DFT results

Crystal  Theory  Remark  Electronic reaction energy [eV]  Reaction free energy with each gas at 1 bar (200 °C) [eV]  Reaction free energy with each gas at 1 bar (300 °C) [eV]  Reaction free energy with each gas at 1 bar (400 °C) [eV]
conversion of one Ru(CH$_2$CHCHCH$_2$)(CO)$_3$(g) with 11 N$_2$O(g) to Ru(s), releasing 7 CO$_2$(g), 3 H$_2$(g) and 11 N$_2$(g)  r2SCAN+rVV10//rev-vdW-DF2  this method missed its lab check, putting depositions too far uphill  -27.13  -33.86  -35.06  -36.28
overall reaction Mo(CH$_2$CHCHCH$_2$)$_3$(g) + 12 O$_2$(g) → Mo(s) + 12 CO$_2$(g) + 9 H$_2$(g)  rev-vdW-DF2  this method missed its lab check, putting depositions too far uphill  -48.33  -53.99  -54.91  -55.86
reaction Rh(CH2CHCHCH2)Cp(g) + 9 (CH3)2NNH2(g) → Rh(s) + 9 CH3NCH2(g) + 9 HCN(g) + 29/2 H2(g)  rev-vdW-DF2  this method missed its lab check, putting depositions too far uphill  15.43  -4.45  -7.71  -11.03